## unmodified nickel (111), ordered monolayer of the carboxylic acid C9H18O2 (R-COOH → RCOO* + ½ H2, R = octyl), 4.81 molecules per nm², 1 per cell
optB88-vdW on rev-vdW-DF2 geometries results
remark: not checked against measurements; uncertain by about 0.2 μB
change in the ferromagnetic slab's spin moment on coating: 0.2 μB per molecule

## unmodified cobalt (0001), ordered monolayer of the thiol C11H25NS (R-SH → RS* + ½ H2, R = 11-aminoundecyl), 3.81 molecules per nm², 1 per cell
BEEF-vdW on rev-vdW-DF2 geometries results
remark: not checked against measurements; uncertain by about 0.2 μB
change in the ferromagnetic slab's spin moment on coating: -0.5 μB per molecule